Calculated properties

[GGA-PBE] PtNiAl2 in Pmn21, -1.5% uniaxial strain along [010]: unit-cell edge length a = 4.159 Å, cell parameter along the b axis = 5.140 Å, c lattice constant = 5.224 Å, calculated density = 9.151 g/cm^3, mean distance to the closest neighbouring atom = 2.513 Å, shortest Al–neighbor distance in the first coordination shell = 2.480 Å
[GGA-PBEsol] Ba3 O9 Ti2 Zr1 in Pmm2, #25, at a pressure of 5 GPa: unit-cell edge length a = 4.019 Å, cell parameter along the b axis = 11.93 Å, c lattice constant = 4.063 Å, calculated density = 6.330 g/cm^3, mean distance to the closest neighbouring atom = 2.104 Å, shortest O–neighbor distance in the first coordination shell = 1.848 Å
[GGA-PBEsol] In1 Li1 O1 in P4/mmm, #123, at a pressure of 5 GPa: unit-cell edge length a = 2.910 Å, c lattice constant = 4.413 Å, calculated density = 6.119 g/cm^3, mean distance to the closest neighbouring atom = 2.108 Å, shortest In–neighbor distance in the first coordination shell = 2.207 Å, largest In–ligand distance in the first coordination shell = 2.207 Å
[r²SCAN] face-centered cubic Al: unit-cell edge length a = 3.989 Å, calculated density = 2.824 g/cm^3, mean distance to the closest neighbouring atom = 2.820 Å, shortest Al–X distance (X any atom) = 2.820 Å; vs measured: a = 4.05 Å (298 K, 99.996% purity), density 2.7 g/cm³ (cubic, 293 K)